First-principles data

Formula & Case & Functional & Remark & Result \\
\hline
gaseous Ir(OH)2 & name: dihydroxoiridium & PBE0-D3(BJ)//ωB97X-D3(BJ) & not checked against measurements & vertical photodetachment energy of the anion 2.05 eV \\
gaseous ZrCl2I & name: dichloroiodozirconium & ωB97M-V//ωB97X-D3(BJ) & not checked against measurements; a ground state's spin is unsure; probably a little low, as the bonds to iodine come out too short & vertical photodetachment energy of the anion 1.80 eV \\
gaseous OsF & name: osmium monofluoride & ωB97M-V//ωB97X-D3(BJ) & not checked against measurements & vertical photodetachment energy of the anion 2.17 eV \\
gaseous Ir(CO)3(NO) & name: tricarbonyl(nitrosyl)iridium & ωB97M-V//ωB97X-D3(BJ) & not checked against measurements; spin-contaminated & vertical photodetachment energy of the anion 2.48 eV \\
gaseous ZrMeCl & name: chloro(methyl)zirconium & ωB97M-V//ωB97X-D3(BJ) & not checked against measurements & vertical photodetachment energy of the anion 1.16 eV \\
gaseous SiEtF3 & name: ethyltrifluorosilane & r2SCAN-D4//ωB97X-D3(BJ) & not checked against measurements; the ion is at best metastable & vertical photodetachment energy of the anion 1.67 eV \\
gaseous CF2=C=CF2 & name: tetrafluoroallene & r2SCAN-D4//ωB97X-D3(BJ) & not checked against measurements & vertical photodetachment energy of the anion 1.81 eV \\
gaseous InMe2I & name: iododimethylindium & r2SCAN-D4//ωB97X-D3(BJ) & not checked against measurements; probably a little low, as the bonds to iodine come out too short & vertical photodetachment energy of the anion 1.83 eV \\
gaseous TaF3 & name: tantalum trifluoride & ωB97M-V//ωB97X-D3(BJ) & not checked against measurements; spin-contaminated & vertical photodetachment energy of the anion 1.28 eV \\
gaseous Rh(OMe) & name: methoxorhodium & ωB97M-V//ωB97X-D3(BJ) & not checked against measurements; a ground state's spin is unsure; spin-contaminated; not a one-electron transition, so may not be a spectrum's first strong band & vertical photodetachment energy of the anion 1.02 eV \\
gaseous FeOF & name: fluorooxoiron & CCSD(T)//ωB97X-D3(BJ) & not checked against measurements & vertical photodetachment energy of the anion 2.34 eV \\
gaseous AlF3(OMe2) & name: (dimethyl ether)trifluoroaluminium & B2GP-PLYP-D3(BJ)//ωB97X-D3(BJ) & not checked against measurements; the ion is at best metastable & E(neutral) − E(anion) at the optimised anion geometry (weakly bound fragments) 2.41 eV \\